Calculated properties

compound  space group  case  method  local magnetic moment on Si [μB]  relaxation volume [Å^3]  minimum Si-Al distance [Å]  minimum Si-V distance [Å]
hexagonal V2AlC (vanadium aluminum carbide)  P63/mmc, no. 194  Si interstitial (Si_i)  r²SCAN  0.0  12.9  2.24  2.64